Simulation summary

r2SCAN+rVV10 run on trigonal YAgTe2 (yttrium silver telluride) [P3m1, No. 156] finished: nearest neighbours (Ag–Te) = 2.74 Å, nearest neighbours (Y–Te) = 3.04 Å
r2SCAN+rVV10 run on rhombohedral K3Np3HfS8 (potassium neptunium hafnium sulfide) [R-3m, No. 166] finished: other spins edge below the valence band top = 2.16 eV, other spins edge above the conduction band bottom = 0.42 eV
r2SCAN+rVV10 run on C6H8N2O4 [P21/c] finished: electrons per atom (filled shells, C 2p) = 2.8, band centre from the valence band top (filled shells, C 2p) = -4.41 eV, electrons per atom (filled shells, H 1s) = 0.6, band centre from the valence band top (filled shells, H 1s) = -4.54 eV, electrons per atom (filled shells, O 2p) = 4.4, band centre from the valence band top (filled shells, O 2p) = -3.13 eV
r2SCAN+U run on rhombohedral Mn2ZnGeO6 [R3, No. 146] finished: elastic constant (C15) = 1.1 GPa
HSE06 hybrid DFT run on triclinic MnIn2GaO6 (manganese indium gallium oxide) [P1, No. 1] finished: theoretical band gap = 2.9 eV
r2SCAN+rVV10 shifted to the HSE06 gap run on monoclinic CsYMgSe3 (cesium yttrium magnesium selenide) [P2_1/m, No. 11] finished: refractive index at long wavelengths = 2.14, electronic permittivity = 4.58, refractive index at 589 nm = 2.25, birefringence at long wavelengths = 0.084, birefringence at 589 nm = 0.109, Abbe number = 14
HSE06 hybrid DFT run on trigonal CdRbSbF6 [P3, No. 143] finished: theoretical least direct gap = 5.54 eV, theoretical band gap with spin-orbit coupling = 5.34 eV, theoretical least direct gap with spin-orbit coupling = 5.51 eV
r2SCAN meta-GGA run on monoclinic intermetallic La3Ga4Al7 [C2/m, No. 12] finished: width of hyperbolic range = 0.00 eV, mean interband ε2 from 800 to 2500 nm = 58